Computed values

Compound & Symmetry & System & Functional & Remark & Result \\
\hline
tetragonal P4mm BaTiO$_{3}$(001) ferroelectric capacitor with Cr(001) electrodes under short-circuit boundary conditions & - & 16 cation planes thick, ending in TiO2 below and BaO above, bcc Cr strained to fit the film, abrupt single-domain model, polarized away from the top interface & PBEsol with a finer k-mesh on r²SCAN+rVV10 geometries & the same calculation in HSE06 missed its lab check; carriers spilled into the film in r2SCAN+rVV10, so barriers and fields reflect a pinned band edge, not the interface; electrons in the film probably pin an interface's barrier & n-type Schottky barrier with polarisation pointing away from the interface -0.46 eV; conduction-band offset from the electrode Fermi level (P toward the interface) 0.07 eV; depth of the valence-band maximum below the electrode Fermi level (P away from the interface) 2.29 eV; Φ$_{p}$ (P pointing toward the interface) 1.76 eV \\
a-SiO$_{2}$ slab with a trimethylsilyloxy surface density of 2.1/nm² and a surface OH density of 2.1/nm² & - & etch step (*O)3Si(OSi(CH3)3) + HF(g) + HF(g) → (*O)3SiF + HF(g) + Si(CH3)3(OH)(g) (HF replacing OSi(CH3)3, with a second HF as the proton's relay), Si site with initial Si-O bond lengths of 1.59, 1.61, 1.65 and 1.65 Å, cleavage of the 1.59 Å bond, 1.45 nm² surface cell & transition-state theory on rev-vdW-DF2//r²SCAN+rVV10 & r2SCAN+rVV10 missed its lab check on barriers; one patch of a glass that a learned potential made; one site of one small amorphous model; the products lie above the transition state & decadic logarithm of the barrier-crossing rate constant in s⁻¹ from the adsorbed state at 25 °C -0.7; decadic logarithm of the barrier-crossing rate constant in s⁻¹ from the adsorbed state at 250 °C 4.6; decadic logarithm of the barrier-crossing rate constant in s⁻¹ from the adsorbed state at 600 °C 7.3 \\
amorphous InGaZnO$_{4}$ with 6.9 OH/nm² & - & band of the torsion of OH bonded to Ga (one mode per cell) at the reacting site before the step O-H* + MoO2Cl2 → O-MoO2Cl* + HCl, simulation cell of 1.2 nm² & PBEsol & such values missed their lab check in r2SCAN+rVV10; one small patch, and a learned potential made the glass & ω$_{harm}$ 576 cm^-1 \\
B substituted at the W position in non-crystalline W$_{39}$Si$_{23}$N$_{38}$ & - & site-averaged & r2SCAN & not checked against measurements; a learned potential made the glass; sites were chosen for an easy hop of the host's atom & vacancy-mediated migration barrier into an adjacent W vacancy 1.20 eV \\
amorphous Ga2O3 & - & O atom (bonded to 3 Ga; 2.73 Å from the defect) at an O vacancy with one H 2.1 Å away (charge -1; as H on metal; the missing O was bonded to 3 Ga; the metals nearest to the vacant site are Ga at 1.4 Å, Ga at 1.6 Å, Ga at 2.2 Å, Ga at 3.2 Å and Ga at 3.6 Å) & r2SCAN & such values missed their lab check; a learned potential made the glass; metals trap two of the electrons & C_Q(¹⁷O) 5.86 MHz; EFG asymmetry parameter η 0.37 \\
amorphous In-Zn oxide (In:Zn = 1:2) & - & O atom (neighbours Zn at 1.90 Å (which has 4 O), Zn at 1.98 Å (4 O), Zn at 2.22 Å (4 O), In at 2.32 Å (6 O)), defect-free, quenched sample 7, 1 eV broadening, energy scale calibrated to ZnO's measured peak & r²SCAN with a full core hole & not checked against measurements; a learned potential made the glass & O K-edge XAS peak cross-section (1st of 3 peaks) 1.23 Mb; O K-edge XAS peak cross-section (peak 2 of 3) 0.57 Mb; σ$_{abs}$ at the 3rd of 3 O K-edge peaks 0.46 Mb \\
tellurobismuthite (bismuth telluride) & - & Ti substitutional on Bi, best-case growth conditions for incorporation, μ_Ti = -1.61 eV and μ_Bi = 0 eV with the elemental standard states as zero & r²SCAN+rVV10 with HSE06 band edges & the defect may not keep this charge in a larger cell; not checked against measurements & charge-state -2 formation energy (E$_{F}$ at the VB maximum) 2.94 eV \\
Ir(111)-(2×2) with 0.25 ML of O in fcc sites & - & Si atom (bonded to 3 H, and to Ir of the surface) of intact adsorbed SiH3, adsorption density 0.98 nm⁻² & r²SCAN ΔSCF on r²SCAN+rVV10 geometries & its lab check passed, but had no case like this; at best metastable, as a reacted form is lower & BE(Si 2p3/2) relative to the Fermi edge with single-line experimental calibration 98.63 eV \\
zincblende SiGe & #216 & vacancy–B defect pair (V$_{Si}$–B$_{Ge}$), an ordered alloy, charge +1, C3v symmetry, local vibrational mode: the 3rd highest of 4, in a phonon gap & r2SCAN & - & mode kinetic energy fraction on the 3rd-largest contributor of 3 nearby Ge atoms 0.06; tilt of the defect B atom's oscillation direction away from ⟨111⟩ 1 deg \\
the gas-phase ligand exchange RhH2Cl + AlH3 → RhH3 + AlH2Cl & - & - & PW6B95-D3(BJ) on a saddle from the learned potential OrbMol-v2 & not checked against measurements; DFT didn't confirm this saddle & relative electronic energy ΔE of the singlet TS (separated reactants as zero) -189.3 kJ mol⁻¹ \\
amorphous gallium zinc oxide with an atomic Ga:Zn ratio of 5:1 & - & Zn atom (bonded to 5 O; 3.65 Å from the defect) at an O vacancy with one H 2.1 Å away (charge -1; as H on metal; the missing O was bonded to 3 Ga; the metals nearest to the vacant site are Ga at 1.5 Å, Ga at 1.7 Å, Ga at 2.5 Å, Ga at 3.5 Å and Zn at 3.5 Å) & r2SCAN & not checked against measurements; a learned potential made the glass; metals trap two of the electrons; without the cell's charged background, about 0.2 eV higher per unit of positive charge; with the core hole its sign may differ & Zn 1s binding energy shift in the initial-state approximation, relative to the Zn mean in the pristine film -0.46 eV; initial-state contribution to the Zn 1s binding energy shift, referenced to the same atom with no defect present -0.01 eV \\
bare m-HfO$_{2}$(001) surface & - & C atom (bonded to F and 2 C, and to Hf of the surface) of intact adsorbed hexafluorobutadiene, adsorption density 0.95 nm⁻² & PBEsol ΔSCF on r²SCAN+rVV10 geometries & its lab check passed, but had no case like this; the surface is metastable, as it has a lower form; at best metastable, as a reacted form is lower; a bond of the surface opens & C 1s BE (vs. E$_{vac}$ of the adsorbate-free surface, one-point calibration to experiment) 291.93 eV \\
amorphous indium gallium oxide with an atomic In:Ga ratio of 2:1 & - & O atom (bonded to 2 In and 2 Ga; 3.91 Å from the defect) at interstitial H (charge +1; as a hydroxyl; nearest metals Ga at 2.4 Å, Ga at 2.4 Å, Ga at 2.4 Å, In at 2.8 Å and In at 2.9 Å) & r2SCAN & such values missed their lab check; a learned potential made the glass & C_Q(¹⁷O) 3.26 MHz; EFG asymmetry parameter η 0.88 \\
H$_{3}$PO$_{4}$ attack on a SiF$_{3}$-NHCH$_{3}$ cluster representing SiCN with Si–N bond rupture in aqueous medium & - & associative pathway, 3 additional explicit waters, etchant concentration 1 mol/L & ωB97M-V/SMD//B3LYP-D4 & this method missed its lab check; the change with temperature is unreliable; ωB97M-V's Si-N barriers are far below those from measured etch rates & Gibbs free energy barrier at 80 °C (largest rise from the reactants or any preceding minimum) 63.0 kJ mol⁻¹; log₁₀(k$_{TST}$/s⁻¹) per bond (80 °C, [etchant] = 1 M) 3.6; Gibbs free energy barrier at 160 °C (largest rise from the reactants or any preceding minimum) 61.1 kJ mol⁻¹; log₁₀(k$_{TST}$/s⁻¹) per bond (160 °C, [etchant] = 1 M) 5.6 \\
adsorbate-free GaAs(110) & - & etch step *Ga + *AsH2 + HBr(g) → *Ga-Br + AsH3(g) (HBr turning AsH2 into AsH3; once the site has reacted with 2 HBr), in-plane cell area of 1.35 nm² & HSE06-D3(BJ)//r²SCAN+rVV10 & not checked against measurements; a better way to the gas may need less & E$_{des}$ of the gaseous product 1.22 eV \\
amorphous Ga-Zn oxide (Ga:Zn = 2:1) & - & O atom (bonded to 2 Ga and 1 Zn; 3.99 Å from the defect) at interstitial H (charge -1; as a hydroxyl; nearest metals Ga at 2.4 Å, Zn at 2.6 Å, Zn at 2.7 Å, Zn at 3.1 Å and Ga at 3.2 Å) & HSE06 on r²SCAN geometries & such values missed their lab check; a learned potential made the glass; metals trap two of the electrons & C_Q(¹⁷O) 4.75 MHz \\
the reaction SiH2I2* → SiH2I* + I* on Ni-terminated δ-Ni2Si(100) (axes b < a < c) precovered with 2.9 PF3 per nm² & - & 1.05 nm² cell & r²SCAN+rVV10//rev-vdW-DF2 & the same calculation in rev-vdW-DF2 missed its lab check on clean surfaces' barriers; the layer rearranges into a higher form than its reference, and a lower one may exist; a pose with a barely broken bond is lower; an adsorbate has partly split; an adsorbed state may be short-lived; it may split as it lands & activation energy from the adsorbed reactant 0.38 eV \\
Ru(0001), with a quarter layer of O in hcp hollows (2×2) & - & surface Ru atom (bonded to H and 9 Ru, and to Si of the adsorbate; 1.1 Å below the adsorbate-free surface's top heavy atom) beside reacted SiH3(NEt2) (split into C4H11NSi (on O and Ru) and 2 × H (on Ru)), coverage 0.99 per nm² & r²SCAN on r²SCAN+rVV10 geometries & other products may be lower & ground-state Bader charge of Ru -0.28 e; final-state Bader charge of Ru, including the core-hole charge -0.57 e \\
amorphous In-Ga oxide (In:Ga = 1:5) & - & Ga atom (bonded to 5 O; 3.55 Å from the defect) at an O vacancy holding one H (charge -1; as H on metal; the missing O was bonded to 3 Ga; nearest metals Ga at 1.4 Å, Ga at 1.9 Å, Ga at 2.0 Å, Ga at 3.2 Å and Ga at 3.5 Å) & LAK on r²SCAN geometries & such values missed their lab check; a learned potential made the glass; metals trap two of the electrons, and in HSE06 such forms are almost never as stable as charge +1 & C_Q(⁷¹Ga) -22.5 MHz \\
amorphous indium zinc oxide with an atomic In:Zn ratio of 2:1 & - & O atom (bonded to 4 In; 2.98 Å from the defect) at an O vacancy (charge 0; the missing O was bonded to 4 In; nearest metals In at 1.7 Å, In at 2.4 Å, In at 2.5 Å, In at 2.8 Å and Zn at 3.7 Å) & HSE06 on r²SCAN geometries & such values missed their lab check; a learned potential made the glass; includes a lasting rearrangement of the glass & C_Q(¹⁷O) 2.77 MHz \\
non-crystalline In–Ga–Zn oxide with [In]:[Ga]:[Zn] = 4:1:1 & - & O atom (bonded to 3 In and 1 Ga; 2.93 Å from the defect) at an O vacancy (charge +2; the missing O was bonded to 2 In and 1 Ga; nearest metals In at 2.3 Å, Ga at 2.6 Å, In at 2.8 Å, Zn at 3.0 Å and In at 3.8 Å) & LAK on r²SCAN geometries & such values missed their lab check; a learned potential made the glass & C_Q(¹⁷O) 3.99 MHz \\
rutile (titanium dioxide) & - & Mg–Al defect pair (Mg$_{Ti}$–Al$_{Ti}$), charge 0, spin 1/2, about C1 symmetry, nucleus: O with 1 Ti at 1.80 Å, 1 Al at 1.85 Å and 1 Mg at 2.04 Å, 2.5 Å from the atom with the most spin & r²SCAN on HSE06 geometries & a lower, rearranged state exists; in a test radical the isotropic part was over 25% off the all-electron value & isotropic ¹⁷O HFCC -2.79 MHz; A$_{dip}$(¹⁷O) (A∥ = A$_{iso}$ + 2A_dip) -7.37 MHz \\
diamond-cubic germanium & - & O–S defect pair (O$_{i}$–S$_{Ge}$), at the measured lattice, charge +1, Cs symmetry, local vibrational mode: the 3rd highest of 3 & r2SCAN & the cell may be too small & harmonic vibrational wavenumber 315 cm^-1; harmonic vibrational frequency (64-site supercell, single k-point) 306 cm^-1; vibrational frequency in the harmonic approximation with the defect's sulfur-32 replaced by sulfur-34 308 cm^-1 \\
reaction RhCp(CO)2* + O* → RhCp(CO)* + CO2* on Rh(100) & - & - & r²SCAN+rVV10//rev-vdW-DF2 & the same calculation in rev-vdW-DF2 missed its lab check; an adsorbate's ring lies on the surface, and has nearly left its metal; only an estimate, as no saddle converged & reaction barrier referenced to the separately adsorbed reactants 1.32 eV \\